First-principles data

Crystal, Symmetry, System, Functional, Calculated energy gap [eV], measured
tetragonal Cs2MgPbS4, I-42m, -, MS-B86bl, 1.88, -
hexagonal InGaO3, -, (11-20) in-plane biaxial strain of -0.8%, HSE06 hybrid DFT, 3.29, "unstrained InGaO3 (β-Ga2O3 type, C2/m): band gap 3.3 eV (approximate)"